Computed values

1. CaNiPt3O8 in R-3m: r2SCAN+U first-order pressure coefficient of the electronic gap 10.9 meV/GPa, calculated V(dE_g/dV) -0.77 eV, calculated volume deformation potential of the minimum direct band gap -0.68 eV, fractional change in magnetic moment per fractional change in volume -0.03, bulk modulus (K) 71.0 GPa
2. orthorhombic I2InTl in Amm2, No. 38: r2SCAN+rVV10 electron effective mass m* 0.27 m_0